* SiH2(NHtBu)2 adsorbed on hydroxylated β-Ga2O3(010), with 5.8 terminal OH and 5.8 bridging OH per nm², intact molecule, surface coverage 0.49 nm^-2: r2SCAN+rVV10 deformation energy of the substrate 0.11 eV, deformation energy of the adsorbate 0.17 eV, E_int between the deformed adsorbate and surface -1.45 eV, non-local van der Waals contribution to the adsorption energy -0.65 eV
* bare NiAl(110), W atom (bonded to 6 Cl, and to 2 Ni and 2 Al of the surface) of intact adsorbed WCl6, coverage 1.08 per nm²: r2SCAN+rVV10 (remark: partly dissociated, with a bond stretched by over 18%; may be in another magnetic state; at best metastable, as a reacted form is lower) smallest bonded W–Cl distance 2.33 angstrom, longest W–Cl bond length 2.73 angstrom, smallest r(W–Ni) to a substrate atom 2.46 angstrom, W-Ni bond length to surface (max) 3.07 angstrom, smallest r(W–Al) to a substrate atom 3.04 angstrom, W-Al bond length to surface (max) 3.05 angstrom
* GaN(10-10) (clean surface), surface Ga atom (bonded to 3 N, and to Cl of the adsorbate; 0.1 Å below the adsorbate-free surface's top heavy atom; one of 2 alike) beside intact adsorbed HfCl4, θ = 1.01 nm⁻²: PBEsol ΔSCF on r2SCAN+rVV10 geometries (remark: its lab check passed, but had no case like this; its calibration, in a metal, may not carry over) BE(Ga 2p3/2) relative to E_vac of the surface prior to adsorption (single-line experimental calibration) 1122.42 eV
* wurtzite AlN with Zn on 8.33% of the cation sites and Ti on 8.33% of the cation sites, (0001) film at +3% biaxial strain, one quasi-random Al40Zn4Ti4N48 cell, uniform polarization reversal through the layered hexagonal structure: r2SCAN+rVV10 V/N_cation at the transition state 19.49 Å^3, axial ratio c/a at the transition state 1.334, calculated band-gap energy (at the transition state) 1.48 eV
* amorphous Ga-Zn oxide (Ga:Zn = 1:2), O atom (bonded to 4 Zn; 2.96 Å from the defect) at an O vacancy holding one H (charge +1; as H on metal; the missing O was bonded to 1 Ga and 2 Zn; nearest metals Ga at 1.7 Å, Zn at 2.0 Å, Zn at 2.1 Å, Ga at 3.0 Å and Zn at 3.4 Å): LAK on r2SCAN geometries (remark: such values missed their lab check; a learned potential made the glass) ¹⁷O C_Q -1.52 MHz
* indium gallium oxide (amorphous, 1 In per 5 Ga), Ga atom (bonded to 4 O; 3.25 Å from the defect) at interstitial H (charge -1; as H on metal; nearest metals Ga at 1.5 Å, Ga at 2.2 Å, Ga at 2.6 Å, Ga at 3.2 Å and Ga at 3.3 Å): HSE06 on r2SCAN geometries (remark: such values missed their lab check; a learned potential made the glass; usually not the lowest form at this charge) ⁷¹Ga C_Q 22.8 MHz
* BH3* dissociation into BH2* + H* on the Mo(321) surface at an acac coverage of 1.8 nm⁻², 1.67 nm² cell, acac: acetylacetonate: harmonic transition-state theory on r2SCAN+rVV10//rev-vdW-DF2 (remark: the same calculation in rev-vdW-DF2 missed its lab check on clean surfaces' barriers; the layer has a lower arrangement that the search missed; any barrier to entering the layer is left out) log10 of the reactive sticking coefficient at 300 °C, neglecting site blocking by the layer 0.0
* AlN in P6_3mc, #186, oxygen interstitial at an a-type edge dislocation threading along [0001], Burgers vector 1/3⟨11-20⟩, line along [0001], glide plane (1-100), core structure: 4 ring, one defect per 10.0 Å of line: r2SCAN O nearest-neighbour distance at the dislocation core (q = -1) 1.75 angstrom, q_Löwdin(O) at the dislocation core, defect charge q = -1 -0.82 e, Hirshfeld μ(O), core site, charge state -1 0.02 μB, lowest-energy site to core center distance (q = -1) 2.1 angstrom, excess Voronoi volume, in the undecorated dislocation core, of the lowest-energy site for defect charge -1 -2.4 %
* (10-10)-oriented β-Si3N4 with HBr adsorbed on its bare surface to an areal density of 2.3 nm⁻², surface unit cell of 1.32 nm²: rev-vdW-DF2//r2SCAN+rVV10 (remark: a rebuilt layer, which a real surface needn't reach) vacuum-level shift ΔE_vac from the unmodified surface, with the slab-interior potential as reference -0.48 eV
* atomic H on the TiN(100) surface, 1.4 H/nm², most stable site: rev-vdW-DF2 (remark: this method missed its lab check on pure metals; run without spin, though it may be magnetic) adsorption energy per H atom with respect to H2 gas (negative when exothermic) 0.32 eV
* perovskite-type CaTiO3/CaHfO3 superlattice with (001) interfaces, 1/1 stacking of cation planes, fully relaxed cell, P21 symmetry, pseudocubic setting a ≤ b: PBEsol on r2SCAN+rVV10 geometries (remark: this method missed its lab check) a-axis high-frequency permittivity ε∞ 5.07, ion-clamped dielectric constant along b 5.11, ε^∞_cc 5.16
* amorphous Ga-Zn oxide (Ga:Zn = 5:1), Ga atom (neighbours O at 1.87, 1.94, 1.98 and 2.08 Å; H at 1.65 Å; nearest metal Ga at 2.98 Å; 1.65 Å from the defect) at an O vacancy holding one H (charge 0; as H on metal; the missing O was bonded to 3 Ga; nearest metals Ga at 1.8 Å, Ga at 1.9 Å, Ga at 2.5 Å, Ga at 3.0 Å and Zn at 3.0 Å): r2SCAN (remark: not checked against measurements; a learned potential made the glass; this method's Ga and In couplings were 30 to 70% too small in two measured radicals; the isotropic part lacks core polarization; this form is never the stable one in HSE06) isotropic hyperfine coupling a_iso of gallium-69 443 MHz, ⁶⁹Ga principal hyperfine coupling (smallest in magnitude) 427 MHz, principal value of A(⁶⁹Ga) with the second-largest magnitude 429 MHz, largest-magnitude principal value of the ⁶⁹Ga hyperfine tensor 472 MHz
* a bilayer of PtSSe (Se-Pt-S from the bottom) on GaS midway between AbbA BaC and AbbA CbA stacking, sites lettered from the bottom, anions in capitals, strained to a common lattice: r2SCAN+rVV10 (remark: not checked against measurements) relative energy ΔE referenced to AbbA BaC stacking 15.82 meV per unit cell, perpendicular distance between facing atomic planes of neighbouring layers 3.332 angstrom, potential step (top vacuum minus bottom vacuum) -815.6 mV
* La_Hf substitutional defect in the TiN(001)/m-HfO2(010)/TiN(001) heterostructure with 7.5 O/nm² in excess, 7-fold O-coordinated site in m-HfO2, 5.7 Å from the electrode's outermost plane at interface 1, 9.4×10¹³ cm⁻²: r2SCAN (remark: one site in one model) charge state adopted at the electrode's Fermi energy -1 e, number of electrons transferred from the defect to the electrode (Bader) -0.32, Q_Bader(La) 2.13 e, shortest interatomic distance from the La atom to a bonded neighbor, O 2.220 angstrom
* indium gallium oxide (amorphous, 3 In per 1 Ga), In atom (bonded to 5 O and 1 H; to 6 O without the defect; 2.36 Å from the defect) at an O vacancy with one H 3.6 Å away (charge -1; as H on metal; the missing O was bonded to 3 In and 1 Ga; the metals nearest to the vacant site are Ga at 1.3 Å, In at 1.7 Å, In at 2.6 Å, In at 2.6 Å and In at 3.7 Å): r2SCAN (remark: not checked against measurements; a learned potential made the glass; metals trap two of the electrons, and in HSE06 such forms are almost never as stable as charge +1; without the cell's charged background, about 0.2 eV higher per unit of positive charge; with the core hole its sign may differ) In 1s binding energy shift in the initial-state approximation, relative to the In mean in the pristine film -0.02 eV, defect-induced initial-state shift in the In 1s binding energy of the same atom 0.26 eV
* indium gallium oxide (amorphous, 1 In per 2 Ga), O atom (bonded to 3 In and 1 Ga; 3.76 Å from the defect) at an O vacancy (charge +2; the missing O was bonded to 1 In and 2 Ga; nearest metals In at 2.1 Å, Ga at 2.2 Å, Ga at 2.4 Å, Ga at 3.0 Å and Ga at 3.7 Å): HSE06 on r2SCAN geometries (remark: such values missed their lab check; a learned potential made the glass; includes a lasting rearrangement of the glass) ¹⁷O C_Q 2.25 MHz
* the aqueous cleavage of the Si-N bond of Si(CH2SiH3)(OH)2-NHSiH3 (a cluster model of SiCN) by HO2⁻ (keeping its O-O bond), 3 further explicit waters, etchant at 1 mol/L, associative path: ωB97M-V/C-PCM//B3LYP-D4 (remark: this method missed its lab check; ωB97M-V's Si-N barriers are far below those from measured etch rates) largest free energy barrier at 25 °C measured from the reactants or any preceding minimum 64.3 kJ/mol, log₁₀(k_TST/s⁻¹) per bond (25 °C, [etchant] = 1 M) 1.5
* aluminum replacing Hf at the (100) twin boundary in monoclinic HfO2, substitutional on Hf, 1.1 Å off the boundary plane, supercell charge -1, area per solute 1.10 nm²: r2SCAN (remark: not checked against measurements; no finite-size charge correction) E_seg vs. substitutional solute in bulk HfO2 (E_seg < 0: segregation favored) -0.06 eV
* In–As bond cleavage in In(OH)2(H2O)-AsH2 (a cluster model of InAs) by HF in aqueous solution, alternative path (not the lowest found) with the incoming ligand adding to the metal first, 2 extra explicit waters, 1 M etchant: r2SCAN-D4/SMD//B3LYP-D4 (remark: this method missed its lab check; rough, as a constrained structure stands in for a saddle; the metal has fewer neighbors than in many solids, so may react far more easily than its film; the metal may hold too few waters; ωB97M-V's barriers on metals are below measured ones) largest free energy barrier at 25 °C measured from the reactants or any preceding minimum 94.3 kJ/mol
* amorphous In-Ga-Zn-O (In:Ga:Zn = 2:3:1), In atom (bonded to 6 O at 2.11 to 2.29 Å), quenched sample no. 3, free of defects: r2SCAN with semicore states (remark: such values missed their lab check, which had only other elements; a learned potential made the glass) C_Q(¹¹⁵In) -161 MHz
* clean 2×1-reconstructed diamond(001), neutral Ge atom on C's site, surface cell area 1.01 nm²: HSE06-D3(BJ)//r2SCAN+rVV10 (remark: r2SCAN+rVV10 missed its lab check; its electronic state is in doubt) segregation energy from the ninth to the second atomic layer, negative if favourable -3.04 eV, E_seg(9→3), inter-row site, negative = favourable -2.52 eV
* reaction Cu(acac)2(g) + 2/3 NH3(g) → Cu(s) + 2 CH3CCH(g) + 2 CH2CO(g) + 1/3 N2(g) + 2 H2O(g), acac: acetylacetonate: RPBE//rev-vdW-DF2 (remark: this method missed its lab check, putting depositions too far uphill) ΔE_elec of reaction 4.96 eV, ΔG_rxn (200 °C, each gas at 1 bar) 0.77 eV, ΔG_rxn (300 °C, each gas at 1 bar) -0.01 eV, ΔG_rxn (400 °C, each gas at 1 bar) -0.77 eV
* migration of the complex of substitutional Ru and a vacancy on Al sites along the Σ3 (111) symmetric tilt grain boundary about [1-10] in CsCl-structured RhAl: RPBE (remark: not checked against measurements; the defect's lowest form includes an antisite, and might come apart; not relaxed in its magnetic state) energy of the defect at the boundary minus that of the same defect in bulk RhAl -1.34 eV
* MgCl2 (10-14), ligand transfer Cl* + Ga(CH3)3 → CH3* + GaCl(CH3)2, which hands CH3 to a top Mg atom (originally bonded to 5 Cl), surface unit cell of 1.56 nm²: HSE06-D3(BJ)//r2SCAN+rVV10 (remark: not checked against measurements) adsorption energy of the reactant in the initial state, negative when bound -0.87 eV, energy change of reaction, separated reactants to products after desorption 1.15 eV